At the r²SCAN level, wurtzite-structure Al0.67Sc0.33N containing 2.08 at.% zinc and 2.08 at.% silicon relative to total cations (stress-free, one quasi-random Al30Sc16SiZnN48 cell) shows an open-circuit LA velocity along c, vL^D of 8.78 km/s.
At the B2GP-PLYP-D3(BJ)//ωB97X-D3(BJ) level, H atom elimination from CH2FCF3 upon gas-phase electron capture to leave the CF3CHF⁻ anion (parent molecule: 1,1,1,2-tetrafluoroethane) (remark: not checked against measurements) shows a thermodynamic threshold (T = 0 K) of 2.83 eV.
At the r2SCAN with HSE06 band edges level, zinc in an interstitial position (Zn_i) in WO3 in P21/c, no. 14 (in the growth that favours it most, with chemical potentials relative to the elements of -1.3 eV for Zn) (remark: a lower state may be missing; not checked against measurements) shows a formation energy in the +2 charge state with the Fermi level at the valence band maximum of -4.76 eV and a midgap formation energy of -1.66 eV.
At the HSE06 on r2SCAN geometries level, an O atom (bonded to 4 In; 2.71 Å from the defect) at interstitial H (charge +1; as a hydroxyl; nearest metals Zn at 2.2 Å, In at 2.6 Å, In at 2.7 Å, In at 2.8 Å and In at 2.9 Å) in amorphous phase of In-Ga-Zn-O with 10:1:1 cation stoichiometry (remark: such values missed their lab check; a learned potential made the glass) shows a ¹⁷O QCC (C_Q) of -2.11 MHz.
At the HSE level, germanium in an interstitial position (Ge_i) in AlN (in the lowest form on its migration path) (remark: a rival form or path lies close; not checked against measurements) shows a P_min (q = 0), lowest principal value of the elastic dipole tensor Pij (P > 0 for expansion) of 26.0 eV, a second-largest principal component of the elastic dipole tensor for charge state 0 (positive if the defect expands the lattice) of 29.8 eV and a largest principal value of the elastic dipole tensor in charge state 0 (positive for lattice expansion) of 36.4 eV.
According to PBEsol on HSE06 geometries, a lithium-for-zinc substitution (Li_Zn) in InGaZnO4 in P2/m, no. 10 (Ga and Zn ordered in rows, charge +1, spin 1, about C1 symmetry, nucleus: In with 6 O at 2.15 to 2.26 Å, 3.09 Å from the atom with the most spin) (remark: the isotropic part lacks core polarization) has an isotropic hyperfine coupling constant a_iso for ¹¹⁵In of -27.2 MHz and a ¹¹⁵In anisotropic HF coupling A_aniso (A∥ = A_iso + 2A_aniso) of -0.44 MHz.
According to HSE06 on r2SCAN+rVV10 geometries, R3c LiTaO3 with a 180° domain wall on (11-20) (the Y wall, at -3% biaxial strain across the polar axis) (remark: not checked against measurements) has a γDW of 86.2 mJ/m² and a domain-wall migration barrier per unit area of 35.6 mJ/m².
At the r2SCAN+rVV10 level, the reaction P-O + H2 → P-H + H-O of one molecule with one P-O bond in P-doped amorphous SiO2 (PSG) with eight Si atoms for every P atom (simulation cell Si32P4O74) (at one 1.58 Å bond picked for a low transition state, with the attacked P bonded to 4 O, and the leaving O to 1 P and 1 Si at an angle of 143° to the bond) (remark: this method missed its lab check on reaction energies; the glass is a bond-switching model) shows a reaction energy relative to the gas-phase molecule and the pristine glass (negative = exothermic) of 0.00 eV.